[rev-vdW-DF2] reaction Ir(MeCp)(cod)* → Ir(cyclo[CCH2CH2CHCHCH2CH2CH])(MeCp)* + H* on Ir(211) precovered with 7.7 NH per nm², 1.82 nm² cell, cod: 1,5-cyclooctadiene (remark: DFT didn't follow the whole path): C-H distance in the transition state (breaking bond) = 1.42 Å, magnitude of the transition state's imaginary frequency (rigid slab) = 612 cm-1, net Bader charge on the adsorbate in the transition state = -0.40 e, zero-point correction to the forward barrier = -0.14 eV